{"formula": "CdBeZn2S4", "sg": "P3m1", "xc": "DFT (PBEsol)", "ΔHf [eV per atom]": -0.8}
{"formula": "tetragonal NbRuNiAl", "sg": "I-4m2", "case": "at p = 2 GPa", "xc": "DFT (PBEsol)", "minimum optical phonon frequency ω_min at the Γ point (imaginary modes negative) [cm^-1]": 158.7}
{"formula": "ScGeTe3", "sg": "P-31m", "case": "on the lattice of ScSiTe3", "xc": "HSE06+D3(BJ)", "minimum optical phonon frequency ω_min at the Γ point (imaginary modes negative) [cm^-1]": 60.62}
{"formula": "rhombohedral Ga7P2As5", "sg": "R3m", "xc": "HISS", "volume [Å^3/atom]": 22}
{"formula": "orthorhombic ReRh2", "sg": "Cmcm", "xc": "r2SCAN meta-GGA", "d_max from Re to its first coordination shell [Å]": 2.723}
{"formula": "Ir2RhAl3", "sg": "Cmmm", "case": "-2% biaxial strain in the (001) plane", "xc": "HSE06 hybrid DFT", "remark": "without LO-TO splitting", "ω_max(Γ) [cm^-1]": 381}
{"formula": "hexagonal CaNiCu4", "sg": "P-6m2", "xc": "optPBE-vdW", "average DOS within approximately ±0.2 eV of the Fermi level [states/eV per atom]": 0.379}
{"formula": "monoclinic HfSnPt2Se8", "sg": "P2/m", "xc": "MACE-MPA-0+D3(BJ) (machine-learned potential)", "minimum optical phonon frequency ω_min at the Γ point (imaginary modes negative) [cm^-1]": -54.32}
{"formula": "rhombohedral Mg2Ga2O5", "sg": "R3m", "xc": "r2SCAN meta-GGA", "volume [Å^3/atom]": 11}
{"formula": "monoclinic Na2BiInTe4", "sg": "P2/m", "xc": "r²SCAN+rVV10+SOC", "ΔHf [eV per atom]": -0.6}
{"formula": "orthorhombic copper metasilicate", "sg": "Pmma", "case": "+3% axial strain along [010] at fixed cross-section", "xc": "r²SCAN+D3(BJ)", "remark": "not the ground state", "magnetic moment per atom [Bohr magnetons per atom]": 0.2}
{"formula": "Co3Pt6CuNi2", "sg": "C2/m", "xc": "EAM (force field)", "volume [Å^3/atom]": 13}
{"formula": "Cs3TaO2S2", "sg": "Imm2", "xc": "EV93", "average high-frequency dielectric constant": 2.816, "n∞ (orientational average)": 1.678}
{"formula": "tetragonal Ba2Ca2P2O", "sg": "I4/mmm", "xc": "DFT (PBEsol)", "ΔHf [eV per atom]": -1.7}
{"formula": "orthorhombic SnPbGe2", "sg": "Pmc21", "case": "+1.6% (001) biaxial strain", "xc": "r2SCAN meta-GGA", "volume [Å^3/atom]": 31}
{"formula": "orthorhombic Co2PdNi3As3", "sg": "Amm2", "xc": "TM", "volume [Å^3/atom]": 12}